BaCaMg2Sn2 [P-3m1] by DFT (r2SCAN) -> modulus of the calcium nuclear quadrupole coupling e²Qq/h 0.049 MHz, highest Ca NQR frequency 0.010 MHz, electric field gradient (EFG) V_zz at magnesium nuclei 1.53 ×10²¹ V/m², η_Q(Mg) 0.00, modulus of the magnesium nuclear quadrupole coupling e²Qq/h 7.36 MHz, highest Mg NQR frequency 2.21 MHz
KIn(TeO3)2 [Pnma] by DFT (r2SCAN) -> modulus of the indium nuclear quadrupole coupling e²Qq/h 32.2 MHz, highest In NQR frequency 4.99 MHz
Ni2CrSe6 [C2/m] by r2SCAN+rVV10 -> modulus of the chromium nuclear quadrupole coupling e²Qq/h 2.75 MHz, highest Cr NQR frequency 1.45 MHz
BaMgZn3 [P4_2/mmc] by DFT (r2SCAN) -> modulus of the magnesium nuclear quadrupole coupling e²Qq/h 8.45 MHz, highest Mg NQR frequency 2.24 MHz
Ni3In [P6_3/mmc] by DFT (r2SCAN) -> modulus of the indium nuclear quadrupole coupling e²Qq/h 11.2 MHz, highest In NQR frequency 1.82 MHz
CsGdFeO3 [P21/m] by r2SCAN+U -> modulus of the gadolinium nuclear quadrupole coupling e²Qq/h 584 MHz, highest Gd NQR frequency 336 MHz, electric field gradient (EFG) V_zz at iron nuclei 23.9 ×10²¹ V/m², η_Q(Fe) 0.33
SrZn2Br6 [C2/c] by r2SCAN+rVV10 -> modulus of the zinc nuclear quadrupole coupling e²Qq/h 5.68 MHz, highest Zn NQR frequency 1.63 MHz
BaPtZn2 [R-3m] by DFT (r2SCAN) -> modulus of the zinc nuclear quadrupole coupling e²Qq/h 29.8 MHz, highest Zn NQR frequency 8.94 MHz
LaCu2Al10 [Fmmm] by DFT (r2SCAN) -> modulus of the copper nuclear quadrupole coupling e²Qq/h 9.77 MHz, highest Cu NQR frequency 4.90 MHz
HfPd9Cu2 [P4/mmm] by DFT (r2SCAN) -> modulus of the copper nuclear quadrupole coupling e²Qq/h 0.217 MHz, highest Cu NQR frequency 0.109 MHz
K2Sc2ZrTe6 [C2/m] by r2SCAN+rVV10 -> modulus of the scandium nuclear quadrupole coupling e²Qq/h 4.06 MHz, highest Sc NQR frequency 0.869 MHz, electric field gradient (EFG) V_zz at zirconium nuclei -1.45 ×10²¹ V/m², η_Q(Zr) 0.44, modulus of the zirconium nuclear quadrupole coupling e²Qq/h 6.15 MHz, highest Zr NQR frequency 1.78 MHz
Rb4MgCl6 [R-3c] by r2SCAN+rVV10 -> modulus of the chlorine nuclear quadrupole coupling e²Qq/h 8.79 MHz, highest Cl NQR frequency 4.44 MHz
BaAl [R-3m] by r2SCAN+rVV10 -> modulus of the aluminum nuclear quadrupole coupling e²Qq/h 3.39 MHz, highest Al NQR frequency 1.02 MHz
BaSb [Pbca] by r2SCAN+rVV10 -> modulus of the antimony nuclear quadrupole coupling e²Qq/h 553 MHz, highest Sb NQR frequency 166 MHz
SmBi2O4Br [P4/mmm] by DFT (r2SCAN) -> modulus of the oxygen nuclear quadrupole coupling e²Qq/h 4.41 MHz, highest O NQR frequency 1.19 MHz, electric field gradient (EFG) V_zz at bromine nuclei 2.56 ×10²¹ V/m², η_Q(Br) 0.00, modulus of the bromine nuclear quadrupole coupling e²Qq/h 19.1 MHz, highest Br NQR frequency 9.57 MHz
Sr2Pt4Zn3Ge [P-4m2] by DFT (r2SCAN) -> modulus of the germanium nuclear quadrupole coupling e²Qq/h 7.22 MHz, highest Ge NQR frequency 1.20 MHz
Hf3Zr2Pt3 [P63/mcm] by DFT (r2SCAN) -> modulus of the zirconium nuclear quadrupole coupling e²Qq/h 68.5 MHz, highest Zr NQR frequency 20.5 MHz
ScTiW2C3 [Cm] by DFT (r2SCAN) -> modulus of the titanium nuclear quadrupole coupling e²Qq/h 11.9 MHz, highest Ti NQR frequency 2.55 MHz
ordered Ba0.5Sr0.5PdIn2 [Amm2] by DFT (r2SCAN) -> modulus of the strontium nuclear quadrupole coupling e²Qq/h 43.5 MHz, highest Sr NQR frequency 6.88 MHz
NaLiScF5 [C2/c] by DFT (r2SCAN) -> modulus of the lithium nuclear quadrupole coupling e²Qq/h 0.054 MHz, highest Li NQR frequency 0.028 MHz, electric field gradient (EFG) V_zz at scandium nuclei 3.10 ×10²¹ V/m², η_Q(Sc) 0.82, modulus of the scandium nuclear quadrupole coupling e²Qq/h 16.5 MHz, highest Sc NQR frequency 3.27 MHz
MgCoSn4 [P4/mmm] by DFT (r2SCAN) -> modulus of the cobalt nuclear quadrupole coupling e²Qq/h 0.940 MHz, highest Co NQR frequency 0.201 MHz, electric field gradient (EFG) V_zz at tin nuclei 14.0 ×10²¹ V/m², η_Q(Sn) 0.16
TaSbO5 [C2/c] by DFT (r2SCAN) -> modulus of the antimony nuclear quadrupole coupling e²Qq/h 132 MHz, highest Sb NQR frequency 36.0 MHz
NaCoF3 [Cmcm] by r2SCAN+U -> modulus of the cobalt nuclear quadrupole coupling e²Qq/h 94.8 MHz, highest Co NQR frequency 19.2 MHz
Ca2GaSbP [P2_1/m] by r2SCAN+rVV10 -> modulus of the antimony nuclear quadrupole coupling e²Qq/h 192 MHz, highest Sb NQR frequency 55.9 MHz, electric field gradient (EFG) V_zz at phosphorus nuclei 5.74 ×10²¹ V/m², η_Q(P) 0.44